First-principles data

Formula & Case & Functional & Remark & Result \\
\hline
amorphous SiO2 with 4.1 × 10¹⁴ OH groups/cm² & reaction O-H* + SiH2(NEt2)2 → O-SiH(NEt2)2* + H2 (first ligand exchange), 1.45 nm² supercell & HSE06-D3(BJ)//r²SCAN+rVV10 with a ωB97M-V cluster correction & not checked against measurements; one patch of a glass that a learned potential made & adsorption energy before reaction (negative if bound) -1.29 eV; reaction energy (from the separated reactants to the separated products) -2.07 eV; reaction energy (from the separated reactants to the adsorbed products, before desorption) -2.14 eV; desorption energy of the gaseous product 0.07 eV \\
otherwise Cl-covered Si(001)-2×1 & reaction PH3(g) → PH2* + H* (dissociative adsorption) at the two atoms of one dimer (bare Si and bare Si), 2.36 nm² cell & HSE06-D3(BJ)//r²SCAN+rVV10 & not checked against measurements & adsorption energy before reaction (negative if bound) -1.64 eV; reaction energy (from the separated reactants to the product) -2.62 eV \\
β-Si3N4(0001) with 6.0 NH2 and 6.0 NH per nm² & reaction N-MoF5* + NH3 → N-MoF4(NH2)* + HF (co-reactant's ligand exchange; following N-H* + MoF6 → N-MoF5* + HF; the grafted Mo is bonded to one N of the surface; one surface proton has also moved), 1.50 nm² cell & rev-vdW-DF2//r²SCAN+rVV10 & not checked against measurements & adsorption energy before reaction (negative if bound) -0.43 eV; reaction energy (from the separated reactants to the separated products) 0.60 eV; reaction energy (from the separated reactants to the separated products, at the best site found) 0.55 eV; reaction energy (from the separated reactants to the adsorbed products, before desorption) 0.07 eV; desorption energy of the gaseous product 0.53 eV \\
Si0.5Ge0.5(100)-(2×1) slab with every dimer atom bonded to a single F & etch step (*Si)SiF3 + F2(g) → *SiF + SiF4(g) (F2 breaking the last Si-Si back bond; once the site has reacted with 2 F2), initial coordination shell of one Si at the site: 3 F at 1.56, 1.59 and 1.60 Å, 1 Si at 2.34 Å, supercell area 1.22 nm² & rev-vdW-DF2//r²SCAN+rVV10 & not checked against measurements; one random arrangement of the alloy & adsorption energy before reaction (negative if bound) -0.12 eV; reaction energy (from the separated reactants to the separated products) -7.39 eV \\
otherwise hydrogen-covered (000-1) face of 4H-SiC with bilayer steps & reaction SiH3CH3(g) → SiH2CH3* + H* (dissociative adsorption) at two neighbouring atoms of a step's edge (bare Si and bare Si), 2.62 nm² surface cell & rev-vdW-DF2//r²SCAN+rVV10 & not checked against measurements; a structure isn't fully relaxed; its electronic state is in doubt & adsorption energy before reaction (negative if bound) -0.28 eV; reaction energy (from the separated reactants to the product) -2.93 eV \\